DFT results

Q: What does r2SCAN give for a single interstitial Ir atom in a-Al2SiO5 (q = 0, mean over supercells) (remark: a learned potential made the glass)?
A: The Bader charge of Ir (at the start of migration) is -0.29 e, the net spin moment (at the start of migration) is 1 μB, the distance from Ir to its nearest atom (at the start of migration) is 2.01 Å and the strain energy of the glass (at the start of migration) is 2.69 eV.